First-principles data

Formula  Space group  Case  Functional  Remark  Result
ordered Zr0.8Ti0.2N  R-3m  -  PET-OMat-S (machine-learned potential)  -  elastic modulus C44 160.2 GPa; Poisson's ratio (Hill) 0.263
MnSeF  P3m1  free-standing 2D crystal, 1 layer  r2SCAN meta-GGA  -  density of states within about 0.2 eV of the Fermi energy 0.311 states/eV per atom; spin polarization P close to the Fermi level 99.99 %; largest atomic spin magnetic moment 3.995 μ_B
InSbO3  R3m  Pb substituting for Sb, 1 in 7  r2SCAN meta-GGA  -  substitution energy 2.02 eV
Y8FeGa2  C2/m  -  r2SCAN+rVV10  -  mean atomic volume 26.0 Å³/atom
La4SiP2Se  P-1  -  PET-MAD-S 1.6 (machine-learned potential)  -  bulk modulus B_0 64 GPa
Cu7Al  R-3m  -  PET-OMat-S (machine-learned potential)  -  E_form -0.01 eV atom⁻¹
Sc2SnS4  P4/mmm  -  DFT (PBEsol)  -  density of states within about 0.4 eV of the Fermi energy 0.320 states/eV per atom; modulus of rigidity (Hill average) 38.18 GPa; Young's modulus E in the Hill approximation 98.71 GPa; elastic modulus C11 172.3 GPa; elastic modulus C12 14.27 GPa; elastic modulus C13 36.01 GPa
Co2AlSi(110) surface  P4/mmm  15.2 Å film  HSE06 hybrid DFT  -  calculated energy gap 0.00 eV
Cs4Mg2Cd2SbAs3  Fmm2  -  DFT (PBEsol)  -  polycrystalline longitudinal sound velocity 2.780 km/s; transverse wave speed c_T in a polycrystalline solid 1.673 km/s; Debye temperature Θ_D from the average sound velocity 174.1 K
RuRhNiAl3  P4mm  Pb-on-Al substitution (PbAl) (next to 6 Al, 4 Ni and 4 Ru), 16.7% Pb  HSE06 hybrid DFT  -  density of states within about 0.4 eV of the Fermi energy 0.223 states/eV per atom
LaIrAl  -  (010)-oriented slab, about 8 Å thick (on the ordered crystal's own axes)  DFT (PBEsol)  -  density of states within about 0.2 eV of the Fermi energy 0.706 states/eV per atom
V5Ge  Cmmm  -  MACE-MPA-0 (machine-learned potential)  -  mean atomic volume 13.3 Å³/atom
K4Ag2SbBi  Amm2  neutral K vacancy (VK) (site 2 of 2), 32-atom cell  r2SCAN meta-GGA  -  average nearest-neighbor outward relaxation at the defect site -0.034 Å; largest host-atom relaxation distance 0.649 Å
yttrium monosilicide  Cmcm  -  DFT-LDA  -  mean atomic volume 20.5 Å³/atom
TaCo(110) surface  Cmcm  4.2 Å film  DFT (PBEsol)  -  WF 4.13 eV
YZn12  C2/m  Mg-on-Zn substitution (MgZn) (site 3 of 3), 1 in 24  r2SCAN meta-GGA  -  cell parameter a 10.15 Å; lattice constant b 8.843 Å; lattice parameter c 5.148 Å; mean distance between the dopant and its 10 nearest neighbours 2.740 Å; change in cell volume per atom 1.630 %
Ti3InN  C2/m  Pb-on-In substitution (PbIn), 1 in 6  r2SCAN meta-GGA  -  density of states within about 0.4 eV of the Fermi energy 0.627 states/eV per atom
TiRuIrAl(110) surface  F-43m  8.5 Å film  r2SCAN meta-GGA  -  WF 4.60 eV
Pd3Te3Se  Cm  -  HSE06+D3(BJ)  -  calculated energy gap 0.00 eV
InMnF3(100) surface  C2/m  16.2 Å film  HSE06 hybrid DFT  not the ground state  specific surface energy 0.19 J/m2
Sc6BiO12(11-20) surface  R-3  9.4 Å film  HSE06 hybrid DFT  doubtful: it includes the strain energy of another functional's geometry  specific surface energy 1.24 J/m2
SrIrNiSb2  P4/nmm  -  HISS  -  calculated energy gap 0.00 eV
KGdTe4  P4/nbm  (100) surface, 6.7 Å film  r2SCAN meta-GGA  -  largest atomic spin magnetic moment 7.092 μ_B
Ga4PAs2Sb  P-4m2  N substituting for As, 1 in 8  HSE06 hybrid DFT  -  calculated largest gap near E_F 0.482 eV; calculated energy of the lowest unoccupied state relative to the highest occupied state 0.482 eV
MnSn2SbO8  Cmmm  neutral antisite Sb on the Sn sublattice (SbSn), 24-atom cell  HSEsol  -  M_tot per cell 8.963 μ_B; largest atomic spin magnetic moment 4.282 μ_B
TaSiC2  Cm  Ge substituting for Si (site 1 of 2), 1 in 12  OFR2  -  density of states within about 0.4 eV of the Fermi energy 0.319 states/eV per atom
Zr6FeZn  C2/m  neutral Zr vacancy (VZr) (12-fold site), 32-atom cell, from the pure elements  r2SCAN+rVV10  doubtful: it includes the strain energy of another functional's geometry  defect formation energy 2.88 eV
ScNbCo2Sb2  Pmn21  neutral Co-on-Sc antisite, 24-atom cell  r2SCAN meta-GGA  -  M_tot per cell 4 μ_B; largest atomic spin magnetic moment 2.273 μ_B
CaO2  C2/c  (010) surface, 5.3 Å film  WC  -  specific surface energy 1.52 J/m2
Al6B2N2As5P  P1  -  DFT (PBEsol)  doubtful: it relaxed to a cell whose proportions differ from the given one's by over 8%  mean atomic volume 16.8 Å³/atom
RhSeI  P21/m  -  rev-vdW-DF2  doubtful: two programs disagree under rev-vdW-DF2  orientationally averaged effective hole mass (harmonic average) 1.070 mₑ
Y2PTe  R3m  S substituting for P, 25% S  DFT-LDA  -  density of states within about 0.4 eV of the Fermi energy 0.427 states/eV per atom